Calculated properties

Task: estimate the SevenNet-0 (machine-learned potential) result for the Ni-Rh-Ag-Cu compound Ni₃RhAg₂Cu₆ (#107).
Answer: polycrystalline shear wave velocity 1.996 km/s and Debye temperature Θ_D from the average sound velocity 286.5 K

Q: What does SevenNet-l3i5+D3(BJ) (machine-learned potential) give for Cs₂AgCoI₄Cl₂ (#12)?
A: The polycrystalline shear wave velocity is 1.113 km/s and the Debye temperature Θ_D from the average sound velocity is 114.0 K.